{"compound": "Ag6GeO4(SO4)", "space_group": "I41/amd", "method": "DFT (r2SCAN)", "nearest neighbours (S–O) [Å]": 1.49, "nearest neighbours (Ge–O) [Å]": 1.76, "nearest neighbours (Ag–O) [Å]": 2.17}
{"compound": "Li₃MnO₄", "space_group": "Pmn2₁", "method": "r2SCAN+U and HSE06", "largest shear thickness coupling k2 [%]": 10.9, "largest clamped film e31f [C/m²]": 0.75, "largest harvesting figure [GPa]": 7.9}
{"compound": "BaSr₃O₄", "space_group": "Cmmm", "system": "holes", "method": "HSE06 + SOC", "Seebeck coefficient at 900 K (doping 1e+18 per cm³) [μV/K]": 858, "Seebeck coefficient at 900 K (doping 1e+19 per cm³) [μV/K]": 660, "Seebeck coefficient at 900 K (doping 1e+20 per cm³) [μV/K]": 462, "Seebeck coefficient at 900 K (doping 1e+21 per cm³) [μV/K]": 270}
{"compound": "BiRhO₃", "space_group": "R3c", "method": "DFT (r2SCAN)", "mean phonon frequency (Bi) [cm-1]": 101, "mean phonon frequency (Rh) [cm-1]": 236, "mean phonon frequency (O) [cm-1]": 414}